First-principles data

Compound	Space group	Method	Elastic Debye temperature [K]
Ca<sub>2</sub>SrO<sub>3</sub>	P-3m1, No. 164	LDA	587.1
ordered Al<sub>2</sub>Sn<sub>0.5</sub>Si<sub>0.5</sub>Te	I-4, No. 82	HSE06	304.8